Simulation summary

Calculations on H_i in amorphous InGaZnO4 with a low mass density of 5.53 g/cm³ with DD-PBE0 (remark: a learned potential made the glass; the activation energy is too high, to judge by measurements) yield a σ(E_m) for long-range migration from the deepest site, over samples, q = +1 of 0.13 eV. With HISS, we obtain for oxygen vacancy in 5:1:3 amorphous In-Ga-Zn oxide (In:Ga:Zn cation ratio) (remark: a learned potential made the glass; not checked against measurements) a σ(E_m) for long-range migration from the deepest site, over samples, q = +2 of 0.21 eV.